Calculated properties

crystal  space group  system  functional  remark  result
VCu3Se2S2  Cmm2  -  DFT-r2SCAN  -  phonon free energy at 50 K 38 meV per atom; phonon free energy at 100 K 34 meV per atom; phonon free energy at 200 K 17 meV per atom; phonon free energy at 298 K -10 meV per atom; phonon free energy at 600 K -134 meV per atom; phonon free energy at 1000 K -358 meV per atom
silver indium tungstate (AgInW2O8)  C2/c  at 600 K  DFT-r2SCAN  -  cutoff frequency for 50% of the phonon heat transport in 100 nm grains 60 cm⁻¹; cutoff frequency for 90% of the phonon heat transport in 100 nm grains 624 cm⁻¹
V2OF5  P1  -  r2SCAN+U  -  magnetic moment 0.38 Bohr magnetons per atom
cubic sodium thioantimonate  -  -  DFT-r2SCAN  -  strongest IR peak position 184 cm⁻¹; band strength A of the most intense IR absorption 1014 km/mol; infrared intensity sum 1890 km/mol; maximum polar LO phonon wavenumber 398 cm⁻¹
ZnY2O4  C2/m  -  DFT-r2SCAN  -  enthalpy of formation -3.17 eV atom⁻¹
ErAgW2O8  C2/m  -  DFT-r2SCAN  -  Ag-projected mean phonon frequency 72 cm⁻¹; Er-projected mean phonon frequency 130 cm⁻¹; W-projected mean phonon frequency 199 cm⁻¹; O-projected mean phonon frequency 466 cm⁻¹
W2BaO6  C2/m  -  r2SCAN+U  without LO-TO splitting  top zone-centre optical mode 762 cm⁻¹
SrBe3O4  P-62c  at 600 K  DFT-r2SCAN  -  third-order force as a percentage of the second-order force for classical thermal displacements 19; percentage share of four-phonon interactions in the scattering of heat-conducting phonons 13; coherence contribution to lattice thermal conductivity in percent 15
CaBa3F8  I4/mmm  -  DFT-r2SCAN  -  Ba-projected mean phonon frequency 112 cm⁻¹; Ca-projected mean phonon frequency 187 cm⁻¹; F-projected mean phonon frequency 227 cm⁻¹
CuSmCaO3Cl  P4/nmm  -  DFT-r2SCAN  4f levels left out  distance to the convex hull 0.0 meV per atom; ρ_calc 5.49 g cm⁻³; total magnetization excluding 4f moments 0.00 μB per formula unit
SiO2  I-43m  -  DFT-r2SCAN  -  maximum polar LO phonon wavenumber 1230 cm⁻¹
Y2VO8P  I-4m2  -  DFT-r2SCAN  -  average volume per atom 12.7 Å3/atom
calcium silicon nitride (CaSiN2)  Pbca  -  DFT-r2SCAN  -  root-mean-square displacement of Ca along one axis at 0 K 0.051 angstrom; root-mean-square displacement of Si along one axis at 0 K 0.039 angstrom; root-mean-square displacement of N along one axis at 0 K 0.055 angstrom
Al2Sm2SrO7  I4/mmm  -  DFT-r2SCAN  -  enthalpy of formation -3.53 eV atom⁻¹
Mo3WSe4S4  P3m1  -  r2SCAN+rVV10  without LO-TO splitting  top zone-centre optical mode 462 cm⁻¹
AgSr3SbO6  R-3c  negative charge carriers (e⁻)  HSE06 + SOC  -  S at carrier concentration 1e+18 cm⁻³ and T = 300 K -368 uV/K; S at carrier concentration 1e+19 cm⁻³ and T = 300 K -181 uV/K; S at carrier concentration 1e+20 cm⁻³ and T = 300 K -53 uV/K
GaIr2Ta2Sb  I-42d  at 600 K  DFT-r2SCAN  -  κ_lat (a axis) 9.5 W/(m K); phonon thermal conductivity along b 9.5 W/(m K); phonon thermal conductivity parallel to c 8.7 W/(m K)
Bi2TbO4I  P4/mmm  at 300 K  DFT-r2SCAN  -  κ_lat (a axis) 8.0 W/(m K); phonon thermal conductivity along b 8.0 W/(m K); phonon thermal conductivity parallel to c 1.3 W/(m K)
Pd20Mn3P6  Fm-3m  -  DFT-r2SCAN  -  high-frequency edge of the phonon DOS 390 cm⁻¹; phonon band center 163 cm⁻¹; first-moment Debye temperature 313 K; largest phonon band gap 74 cm⁻¹; phonon zero-point energy E_ZP 30.4 meV per atom; isochoric specific heat capacity (298 K) 0.273 kJ/(kg K)
SnNi3  P6_3/mmc  at 600 K  DFT-r2SCAN  metallic, and in good metals electrons carry most of the heat; by r2SCAN, their part is 64 W/(m K) at 300 K; the lattice part leaves out scattering by electrons, so may be too high  κ_lat (a axis) 3.0 W/(m K); phonon thermal conductivity along b 3.0 W/(m K); phonon thermal conductivity parallel to c 3.9 W/(m K)
LaKGeS4  P2_1  -  r2SCAN and r2SCAN+rVV10  -  largest linear electro-optic coefficient 2.08 pm/V; maximum n³r 21.9 pm/V; maximum n³r/ε with ε along the applied field 1.65 pm/V
YBa3B9O18  P6_3/m  hole transport  HSE06 + SOC  The holes are so heavy that they may hop rather than move in bands, which the calculation assumes  S at carrier concentration 1e+18 cm⁻³ and T = 300 K 706 uV/K; S at carrier concentration 1e+19 cm⁻³ and T = 300 K 508 uV/K; S at carrier concentration 1e+20 cm⁻³ and T = 300 K 310 uV/K; S at carrier concentration 1e+21 cm⁻³ and T = 300 K 117 uV/K
CuLaO3  Ama2  -  DFT-r2SCAN  -  enthalpy of formation -2.24 eV atom⁻¹
Cd2HgS3  Cc  hole transport  HSE06 + SOC  -  S at carrier concentration 1e+18 cm⁻³ and T = 600 K 672 uV/K; S at carrier concentration 1e+19 cm⁻³ and T = 600 K 474 uV/K; S at carrier concentration 1e+20 cm⁻³ and T = 600 K 279 uV/K; S at carrier concentration 1e+21 cm⁻³ and T = 600 K 108 uV/K
rubidium monofluorophosphate (Rb2PO3F)  Pnma  -  DFT-r2SCAN  without LO-TO splitting  top zone-centre optical mode 1202 cm⁻¹
TlCsO2  R-3m  at 300 K  DFT-r2SCAN  -  κ_lat (a axis) 3.6 W/(m K); phonon thermal conductivity along b 3.6 W/(m K); phonon thermal conductivity parallel to c 2.5 W/(m K)
Te3Se4  C2/m  -  HSE06 + SOC  -  thermoelectric power of the undoped crystal at 300 K 1 uV/K; thermoelectric power of the undoped crystal at 600 K 3 uV/K; thermoelectric power of the undoped crystal at 900 K 7 uV/K
MnCa6N5  P6_3/mcm  at 600 K  DFT-r2SCAN  -  intragranular κ_lat along the a axis (grain size 100 nm) 2.2 W/(m K); κ_L ∥ b (within one 100 nm grain) 2.2 W/(m K); phonon thermal conductivity in the c direction inside one 100 nm grain 2.3 W/(m K)
SrYCuTe2Se  Cmcm  holes  HSE06 + SOC  -  maximum power factor divided by relaxation time at 300 K 5.0 ×10¹⁰ W/(m K² s); maximum power factor divided by relaxation time at 600 K 15 ×10¹⁰ W/(m K² s); maximum power factor divided by relaxation time at 900 K 25 ×10¹⁰ W/(m K² s)
Na2PdSe2  Cmc21  -  DFT-r2SCAN  -  mean on-site interatomic force constant (IFC) for Na 28 N/m; mean on-site interatomic force constant (IFC) for Pd 169 N/m; mean on-site interatomic force constant (IFC) for Se 105 N/m
hafnium triselenide (HfSe3)  P2_1/m  -  r2SCAN + SOC  The undoped crystal's own electrons and holes change the coefficient by 10 μV/K or more up to 10¹⁹ per cm³ at 600 K and up to 10²⁰ at 900 K, and the second set's often at heavier doping and lower temperature too. Those values, of which some even have their sign reversed, hang on the gap, and on giving electrons and holes the same relaxation time. r2SCAN usually makes a gap too narrow. HSE06 gives these bands a gap of 0.79 eV  300 K conductivity-to-relaxation-time ratio (undoped) 0.0014 ×10¹⁸ per Ω m s; 600 K conductivity-to-relaxation-time ratio (undoped) 0.24 ×10¹⁸ per Ω m s; 900 K conductivity-to-relaxation-time ratio (undoped) 1.7 ×10¹⁸ per Ω m s
NASICON-type magnesium titanium phosphate  -  -  DFT-r2SCAN  -  mean on-site interatomic force constant (IFC) for Mg 109 N/m; mean on-site interatomic force constant (IFC) for Ti 410 N/m; mean on-site interatomic force constant (IFC) for P 984 N/m; mean on-site interatomic force constant (IFC) for O 355 N/m